formula, symmetry, case, theory, closest Ar-Al contact [Å], closest Ar-N contact [Å], closest Ar-Ti contact [Å], off-center displacement of Ar from the vacancy at the nearest ideal Al site [Å], shortest Ar–V_N distance [Å], site-to-site distance d for the Ar jump [Å]
TiAlN2, I41/amd, "Ar migration by the interstitial mechanism, at rest Ar takes a site of N and pushes that atom out, at the highest saddle for diffusion within the (001) plane, Ar next to 2 Al and 4 N and 2 Ti, host Al/N displaced off the lattice sites", DFT (r2SCAN), 2.02, 2.15, 2.23, 1.20, 1.4, 1.30